Calculated properties

1. rhombohedral Sr2NBr(0001)/orthorhombic Ta3N5(001) interface: r²SCAN+rVV10 with HSE06 band edges valence band step from Ta3N5 to Sr2NBr -0.676 eV, conduction band step from Ta3N5 to Sr2NBr -0.0329 eV